With hybrid DFT (HSE06), we obtain for the (100) surface of Zr3Ta2C5 in C2/m (18.7 Å film) a density of states within about 0.2 eV of the Fermi level of 0.268 states/eV per atom.
With PET-OMat-S (machine-learned potential), we obtain for Co₂Sb₃ in R3̄c an energy of formation of -0.1 eV per atom.